Simulation summary

bismuthinite (Bi2S3) in Pnma, No. 62 by rVV10 → calculated smallest direct gap 1.263 eV [observed: Bi2S3 (Pnma): smallest direct gap 1.7 eV (electrodeposited film)]
SrCaBi4O8 in Cm, +1.2% biaxial strain in the (100) plane by HSE06+D3(BJ) → calculated smallest direct gap 3.851 eV
HfS2 in Fd-3m, No. 227 by DD-r²SCANH → calculated smallest direct gap 1.677 eV
AcKSe2 in R-3m, No. 166, (0001) in-plane biaxial strain of -3% by RS-DDH → calculated smallest direct gap 3.895 eV
GaAlN2 in Cm, No. 8 by GW (G0W0 from PBEsol) → calculated smallest direct gap 4.349 eV
Ba4BiP3O10 in P1, No. 1 by HISS → calculated smallest direct gap 4.020 eV
MgZn3Se3Te in P3m1, No. 156, (11-20) in-plane biaxial strain of +1% by DFT-PBEsol → calculated smallest direct gap 0.435 eV
InGa3P2As2 in R3m, No. 160, strained +3.38% in shear between [0001] and [1-100] by DFT-HSE06 → calculated smallest direct gap 0.981 eV, energy relative to the unstrained cell 3.320 meV/atom, shear stress 1.381 GPa
NaYRuH6 in F-43m, -0.8% biaxial strain in the (111) plane by B3LYP → calculated smallest direct gap 4.419 eV
Pb5HgSe6 in C2/m, No. 12 by DFT-HSE06 → calculated smallest direct gap 1.204 eV
pyrite-type RuS2, P = 9 GPa by DFT-HSE06 → calculated smallest direct gap 2.187 eV [observed: RuS2 (Pa-3) at ambient pressure: smallest direct gap 1.85 eV]
CoIr3Sb4Se4 in R3, No. 146, in the CoIr3Sb4Te4 lattice by DD-r²SCANH → calculated smallest direct gap 1.558 eV
SrH2CaO2BrCl in Cm, No. 8 by DD-r²SCANH → calculated smallest direct gap 7.874 eV
GaSnSe3 in P-31m by HSE06+D3(BJ) → calculated smallest direct gap 1.101 eV
Ga5As4Sb in Imm2, No. 44 by DFT-r2SCAN → calculated smallest direct gap 0.517 eV
RhBiSe in P213, No. 198, in the RhSbSe lattice by DFT-r2SCAN → calculated smallest direct gap 0.845 eV
CsRbCa2As2 in P4mm, No. 99 by RS-DDH → calculated smallest direct gap 2.457 eV
KNaTl2Cl4 in P2/m, No. 10, in the KNaTl2Br4 lattice by HISS+SOC → calculated smallest direct gap 4.717 eV
rock-salt MgSe in Fm-3m, No. 225, uniaxial strain ∥ [001]: +2.4% by DFT-HSE06 → calculated smallest direct gap 3.365 eV [observed: unstrained MgSe (zincblende, F-43m): band gap 4.0 eV]
La2Mn2O3Te2 in I4/mmm, No. 139, (100) in-plane biaxial strain of -0.8% by DFT-HSE06 → calculated smallest direct gap 2.420 eV, energy relative to the unstrained cell 1.039 meV/atom, mean in-plane stress, positive in tension -1.042 GPa
Fr2NbSeCl5 in I4mm, No. 107, uniaxial strain ∥ [001]: -3% by DFT-r2SCAN → calculated smallest direct gap 1.998 eV
CsCl3 in R-3m, No. 166 by DFT-HSE06 → calculated smallest direct gap 4.123 eV, shear modulus (Hill average) 4.25 GPa, Young's modulus (Hill average) 11.10 GPa, elastic constant C11 15.91 GPa, elastic constant C12 7.31 GPa, elastic constant C13 2.42 GPa
BaSeSO6 in R3, No. 146 by DFT (LDA) → calculated smallest direct gap 3.920 eV
AgBiOTe in Cmme, No. 67, P = 1.5 GPa by r²SCAN+D4 → calculated smallest direct gap 0.937 eV